DFT results

Crystal & Symmetry & System & Theory & Remark & Result \\
\hline
GePb$_{3}$C$_{3}$Sn & #25 & uniaxially strained by -2.25% along [100] & DFT (r2SCAN) & - & longest distance from Sn to its first shell of neighbours 2.234 Å; mean transverse strain 0.639 % \\
ordered Sn$_{0.5}$Ge$_{0.5}$Se & - & free-standing 2D crystal, ε$_{biax}$ = +3.6% in plane & rev-vdW-DF2 & doubtful & longest distance from Sn to its first shell of neighbours 2.813 Å \\
Si$_{3}$GeSn$_{2}$ & #8 & uniaxially strained by -1.5% along [001] & DFT (PBEsol) & - & longest distance from Sn to its first shell of neighbours 2.748 Å; mean transverse strain 0.367 % \\
ordered SnGe$_{0.5}$Si$_{1.5}$N$_{4}$ & #6 & uniaxially strained by -2.4% along [001] & DFT (PBE) & - & longest distance from Sn to its first shell of neighbours 2.085 Å; mean transverse strain 0.684 % \\
Cu2CdSnO4 & C2/m & +0.75% biaxial strain in the (001) plane & DFT (r2SCAN) & - & longest distance from Sn to its first shell of neighbours 2.131 Å; strain normal to the (001) plane -0.804 % \\
SnTiS$_{4}$ & #74 & - & DFT (PBE) & - & longest distance from Sn to its first shell of neighbours 2.635 Å \\
ordered Sn$_{0.125}$Ge$_{0.875}$ & #8 & at a pressure of 1 GPa & DFT (PBE) & - & longest distance from Sn to its first shell of neighbours 2.652 Å; change in volume -1.717 % \\
ordered Sn$_{0.625}$Si$_{0.375}$ & #1 & -2.4% biaxial strain parallel to (001) & DFT (PBEsol) & - & longest distance from Sn to its first shell of neighbours 3.053 Å; strain normal to the (001) plane 2.182 % \\
Ca2PbSn5 & Pmmm & - & DFT (PBEsol) & - & longest distance from Sn to its first shell of neighbours 3.371 Å \\
ordered Sn$_{0.3}$Ge$_{0.4}$Si$_{0.3}$ & #8 & +3% biaxial strain parallel to (11-20) & DFT (r2SCAN) & - & longest distance from Sn to its first shell of neighbours 2.721 Å; strain normal to the (11-20) plane -1.624 % \\
Sn$_{2}$Zn$_{3}$Pt$_{3}$ & #25 & uniaxially strained by +2% along [100] & DFT (r2SCAN) & - & longest distance from Sn to its first shell of neighbours 3.009 Å; mean transverse strain -0.825 % \\
SnGeSiN4 & Pm & +2% biaxial strain in the (001) plane & DFT (PBE) & - & longest distance from Sn to its first shell of neighbours 2.116 Å; strain normal to the (001) plane -1.654 % \\